Simulation summary

[PET-OMAD-S (machine-learned potential)] Ge₃SSeTe (P3m1, #156), (11-20) surface plane, 5.9 Å slab: γ_surf = 0.48 J/m^2
[DFT-PBEsol] Cs2NbSbO6 (Fm-3m) (remark: doubtful: the cell and its end members may not have kept one structure): mixing energy relative to CsSbO₃ and CsNbO₃ in the Pm-3m structure = -36.29 meV/atom
[DFT-PBE] Ge₄Si (C2/m, #12): d_min (non-H atoms only) = 2.377 Å
[DFT-r2SCAN] LaYGeI₂ (R3m, #160): harmonic mean of the directional hole effective masses = 0.633 m_0
[DFT-PBEsol] ZrTiSi₄ (F222, #22): a = 4.920 Å, lattice parameter b = 8.409 Å, lattice constant c = 8.747 Å
[HSE06@PBE] β-GaAlO₃, (001) surface plane, 11.1 Å slab: IP = 8.01 eV
[vdW-DF-cx] InAlPAs (R3m, #160), neutral As self-interstitial (Asᵢ), -1.5% biaxial strain in the (0001) plane of the ordered structure, 28-atom supercell (remark: doubtful: the moment doesn't fit the electron count, so bands are partly filled on this k-mesh): total magnetic moment per cell = 0.716 Bohr magnetons, largest atomic spin magnetic moment = 0.225 Bohr magnetons
[PET-MAD-S 1.6+D3(BJ) (machine-learned potential)] Ga₃PAs₂ (P6₃mc, #186), (10-10) surface plane, 10.2 Å slab: γ_surf = 0.78 J/m^2